Simulation summary

crystal & symmetry & system & lab value & method & ionization energy [eV] \\
\hline
zinc blende AlAs (110) surface & F$\bar{4}$3m & 16.2 Å slab & AlAs (F-43m): ionisation energy = 6 eV & DFT-HSE06 & 5.80 \\